* baddeleyite-type HfO2, zirconium–calcium defect pair (Zr_Hf–Ca_Hf): hybrid DFT (HSE06) (remark: the host may rearrange around Ca_Hf–Zr_Hf(0); the host may rearrange around Ca_Hf(0)) binding energy (positive if they attract) (Ca_Hf(0) + Zr_Hf(0) → Ca_Hf–Zr_Hf(0)) 0.03 eV
* monoclinic ZrO2, vacancy–germanium defect pair (Va_Zr–Ge_Zr): hybrid DFT (HSE06) (remark: Ge_Zr–v_Zr(-4) may not be converged; v_Zr can rearrange into a lower defect) binding energy (positive if they attract) (Fermi level at mid-gap) 0.58 eV
* monoclinic HfZrO4 [#7], yttrium–gallium defect pair (Y_Zr–Ga_Hf), ordered mixed crystal: hybrid DFT (HSE06) binding energy (positive if they attract) (Fermi level at mid-gap) -0.06 eV, binding energy (positive if they attract) (between neutral defects) 1.26 eV